rev-vdW-DF2//r2SCAN+rVV10 predicts that the reaction [C6H5O3P]H* + MoCl5 → [C6H5O3P]MoCl4* + HCl at a full inhibitor layer of phenylphosphonic acid (bound by PhPO3H2 + OH* → PC6H6O3* + H2O; 3.6 per nm²), less one molecule per cell, on amorphous Al2O3 with 7.2 OH per nm² (1.11 nm² cell) (remark: not checked against measurements; one patch of a glass that a learned potential made; the reference layer relaxed to a lower form; the slab has a lower form) has a reaction energy (from the separated reactants to the separated products) of 0.03 eV.